We ran rev-vdW-DF2 on the reaction cyclo[CH2CH2CH2CHCHCH]* → chd* + H* on Si-terminated C49-TiSi2(021) (axes a < c < b) (chd: 1,3-cyclohexadiene) (remark: not checked against measurements; the surface itself rearranges) and found that its reaction energy with each species adsorbed separately is 0.17 eV.